Computed values

| compound | space group | case | functional | result |
|---|---|---|---|---|
| Sn3Si5CGe7 | #8 | - | r2SCAN | cell length a 6.888 angstrom; cell parameter along the b axis 3.977 angstrom; c 26.25 angstrom |
| HfCrS2Te2 | #10 | free-standing 2D crystal, 2 layers | rev-vdW-DF2 | mean density of states in a window of roughly ±0.2 eV centred on EF 0.400 states/eV per atom; spin polarization around the Fermi energy 53.43 %; largest atomic spin magnetic moment 2.579 μ_B |